When the gas-phase EI fragmentation NO3 + e⁻ → [NO2]⁺ + O + 2e⁻ (parent molecule: the neutral radical of the nitrato ligand) is calculated with PBE0-D3(BJ)//ωB97X-D3(BJ) (remark: not checked against measurements), the 0 K thermochemical threshold energy is 11.91 eV.

We ran ωB97M-V//ωB97X-D3(BJ) on the gas-phase dissociative electron attachment e⁻ + AsCl2(NEtMe) → AsCl(NEtMe)⁻ + Cl (remark: not checked against measurements) and found that its 0 K thermochemical threshold energy is 1.89 eV.

When the gas-phase dissociative electron attachment e⁻ + SiH(OMe)3 → SiH(OMe)2⁻ + OCH3 is calculated with CCSD(T)//ωB97X-D3(BJ) (remark: not checked against measurements), the 0 K thermochemical threshold energy is 4.01 eV.

We ran B2GP-PLYP-D3(BJ)//ωB97X-D3(BJ) on dissociative attachment of an electron to an isolated Re(OH) molecule yielding OH⁻ and atomic Re (remark: not checked against measurements; includes a large, rough spin-orbit shift) and found that its 0 K thermochemical threshold energy is 1.82 eV.

We ran B2GP-PLYP-D3(BJ)//ωB97X-D3(BJ) on the gas-phase dissociative ionization e⁻ + HOCO → CO2⁺ + H + 2 e⁻ (parent molecule: hydroxyformyl radical) (remark: not checked against measurements) and found that its 0 K thermochemical threshold energy is 13.75 eV.

When the gas-phase dissociative electron attachment e⁻ + GaMe(OSiH3) → Ga(OSiH3)⁻ + CH3 is calculated with PBE0-D3(BJ)//ωB97X-D3(BJ) (remark: not checked against measurements), the 0 K thermochemical threshold energy is 0.77 eV.

When gas-phase dissociative electron capture by [ZrF4(py)] producing [ZrF4]⁻ and neutral pyridine (py: pyridine) is calculated with r2SCAN-D4//ωB97X-D3(BJ) (remark: not checked against measurements), the 0 K thermochemical threshold energy is 0.47 eV.

When the gas-phase dissociative electron attachment e⁻ + HfCpCl3 → HfCl3 + Cp⁻ is calculated with ωB97M-V//ωB97X-D3(BJ) (remark: not checked against measurements), the 0 K thermochemical threshold energy is 2.77 eV.